Simulation summary

Calculations on HfNiCu (Cmcm) with DFT (r2SCAN) yield a width of hyperbolic range of 0.00 eV and a mean interband ε2 from 800 to 2500 nm of 37. Calculations on Li5UO6 (C2/m) with DFT (r2SCAN) yield a sizes of spin moments (with spin-orbit coupling, O) of 0.06 μB and a net spin moment (with spin-orbit coupling) of 0.42 μB per formula unit. Calculations on AgInI2 (C2/m) with r2SCAN+rVV10 yield a distance to the next valence band of 0.40 eV. Calculations on Li4CrAsO6 (C2) with hybrid DFT (HSE06) yield a calculated least direct gap of 4.99 eV.